Calculated properties

* Ga₇AlS₈ (P3m1), under biaxial strain of +2% in the (0001) plane: LDA harmonic average of the effective mass of holes over crystal directions 0.559 mₑ
* In₃Y₄BN₈ (P3m1): r2SCAN harmonic average of the effective mass of holes over crystal directions 4.187 mₑ
* Sr2TeSe2 (I4/mmm), at 3 GPa: vdW-DF-cx harmonic average of the effective mass of holes over crystal directions 0.472 mₑ
* CsNa₂P (Pmmn): PBEsol harmonic average of the effective mass of holes over crystal directions 1.175 mₑ, polycrystalline shear modulus in the Voigt-Reuss-Hill approximation 8.45 GPa, Young's modulus E in the Hill approximation 21.63 GPa, polycrystalline Poisson's ratio ν (Hill average) 0.280, longitudinal wave speed cL in a polycrystal 3.135 km/s
* C₄H₄O₂ (P2₁): HSE06+D3 (remark: doubtful) harmonic average of the effective mass of holes over crystal directions 2.632 mₑ
* MgMoN2 (P63/mmc), -0.5% uniaxial strain along [11-20]: GLLB-SC harmonic average of the effective mass of holes over crystal directions 0.455 mₑ
* Sc2Se2Te (Immm): SCAN+rVV10 harmonic average of the effective mass of holes over crystal directions 0.249 mₑ
* YTaN₂O (P4mm): HSE06 (remark: doubtful) harmonic average of the effective mass of holes over crystal directions 0.617 mₑ
* Cs₂KMoBr₆ (Fm3̄m): PBEsol harmonic average of the effective mass of holes over crystal directions 2.423 mₑ, polycrystalline shear modulus in the Voigt-Reuss-Hill approximation 6.48 GPa, Young's modulus E in the Hill approximation 17.25 GPa, elastic constant C11 41.29 GPa, elastic constant C12 4.96 GPa, elastic constant C44 2.69 GPa
* Mg₂BeCd₃Se₆ (P3m1): PBEsol harmonic average of the effective mass of holes over crystal directions 0.315 mₑ, polycrystalline shear modulus in the Voigt-Reuss-Hill approximation 15.33 GPa, Young's modulus E in the Hill approximation 41.93 GPa, elastic constant C11 72.42 GPa, elastic constant C12 41.17 GPa
* SrHfN2O8 (P-3): PBEsol harmonic average of the effective mass of holes over crystal directions 1.632 mₑ, median optical transition energy 9.240 eV
* Sb3NbO7 (C2221): r2SCAN harmonic average of the effective mass of holes over crystal directions 0.919 mₑ
* Ca₃Ni₂O₆ (R3̄c): r2SCAN (remark: doubtful) harmonic average of the effective mass of holes over crystal directions 3.779 mₑ
* Hf₂TiSiO₈ (Cmm2), (001)-plane biaxial strain: -3%, cell clamped out of plane: GLLB-SC harmonic average of the effective mass of holes over crystal directions 2.251 mₑ
* Ca₂PtO₄ (Cmmm), at p = 6 GPa: PBEsol (remark: doubtful) harmonic average of the effective mass of holes over crystal directions 1.598 mₑ
* CaPb₄S₅ (I4/m): r2SCAN harmonic average of the effective mass of holes over crystal directions 0.363 mₑ, median optical transition energy 3.744 eV
* Cs₃Rb₂CuBiSb (R3m), at p = 4 GPa: r2SCAN harmonic average of the effective mass of holes over crystal directions 0.985 mₑ
* As₂SO₂ (C2): LDA harmonic average of the effective mass of holes over crystal directions 1.025 mₑ
* C₇H₁₀NO₅P (P1̄), at p = 2 GPa: optB88-vdW harmonic average of the effective mass of holes over crystal directions 2.056 mₑ
* magnesium acetylide (P4₂/mnm), under biaxial strain of -0.75% in the (110) plane: PBEsol harmonic average of the effective mass of holes over crystal directions 1.411 mₑ, E_strained − E_unstrained 0.980 meV/atom, average in-plane stress (tensile positive) -1.617 GPa
* selenium trioxide (Cmcm), at p = 4 GPa: rev-vdW-DF2 (remark: doubtful) harmonic average of the effective mass of holes over crystal directions 2.095 mₑ
* SrPS4 (P-1): PBEsol harmonic average of the effective mass of holes over crystal directions 0.778 mₑ
* Sc₃Ga₂N₅ (I4̄m2): optPBE-vdW harmonic average of the effective mass of holes over crystal directions 1.075 mₑ
* Sr₂HfPtO₆ (C2/m), at p = 10 GPa: PBEsol (remark: doubtful) harmonic average of the effective mass of holes over crystal directions 3.291 mₑ